DFT results

ordered ScCuSTe<sub>0.5</sub>Se<sub>0.5</sub> (Cm, no. 8) was studied in HSE, where its theoretical band gap equals 1.19 eV.
tin selenide (P3m1, no. 156) (using the SnS cell parameters) was studied in optB88-vdW (remark: doubtful: it relaxed to a cell whose proportions differ from the given one's by over 8%), where its density of states within about 0.2 eV of the Fermi level equals 0.147 states/eV per atom.
Within r²SCAN, potassium tetrachloroplatinate (P4/mmm, no. 123) is found to have a shear modulus (Hill average) of 9.15 GPa, a Young's modulus (Hill average) of 22.98 GPa, an elastic constant C11 of 33.93 GPa, an elastic constant C12 of 6.44 GPa and an elastic constant C13 of 8.66 GPa.
Within PET-OMat-S (machine-learned potential), Cs<sub>2</sub>AuInH<sub>6</sub> (cesium gold indium hydride) (Cm, no. 8) is found to have a shear modulus (Hill average) of 3.21 GPa, a Young's modulus (Hill average) of 8.38 GPa, a Poisson's ratio (Hill average) of 0.306, a longitudinal speed of sound in a polycrystal of 1.669 km/s, a transverse speed of sound in a polycrystal of 0.883 km/s and an elastic Debye temperature of 102.5 K.
AuPd<sub>2</sub>In intermetallic (P4/mmm, no. 123) was studied in r²SCAN, where its bulk modulus equals 156 GPa.
Within r²SCAN, In2TlAl2Sb5 (Imm2) is found to have a formation energy of -0.17 eV per atom.
Within PET-MAD-S 1.6 (machine-learned potential), Ru3ZnSi2 (P4/mmm) is found to have a lowest optical phonon at the zone centre (negative if imaginary) of 69.03 cm⁻¹.
Mn<sub>4</sub>Co<sub>3</sub>Ni intermetallic (P4/mmm, no. 123) was studied in GGA-PBEsol, where its elastic constant C13 equals 152.2 GPa, its elastic constant C33 equals 295.2 GPa, its elastic constant C44 equals 133.0 GPa, its largest spin moment on one atom equals 3.130 μB, its Poisson's ratio (Hill average) equals 0.283 and its longitudinal speed of sound in a polycrystal equals 6.404 km/s.
CsRb<sub>2</sub>Ir<sub>3</sub>S<sub>6</sub> (cesium rubidium iridium sulfide) (Cm, no. 8) was studied in MACE-MPA-0 (machine-learned potential), where its volume equals 22.4 Å³ per atom.
Within r²SCAN, CaScAu<sub>2</sub>Ga<sub>2</sub> intermetallic (P-3m1, no. 164) (pressurized to 4 GPa) is found to have a change in volume of -4.874 %.
scandium oxybromide (Imma, no. 74) was studied in r2SCAN+D3(BJ), where its lowest optical phonon at the zone centre (negative if imaginary) equals 46.69 cm⁻¹.
Within r²SCAN, half-Heusler LiMgAs is found to have a volume of 19.5 Å³ per atom.